First-principles data

[DD-r2SCANH with spin-orbit coupling] monoclinic Cu2ZnIn2S5 in Cm: computed energy gap = 1.13 eV
[r2SCAN+U] cubic Li4CrCl6F in F-43m: computed energy gap = 2.74 eV
[r2SCAN+U] monoclinic Gd2W4O15 in P2_1/c: computed energy gap = 4.50 eV
[DFT-HSE06] tetragonal ordered ZnTe0.2Se0.8 in I-4: computed energy gap = 2.38 eV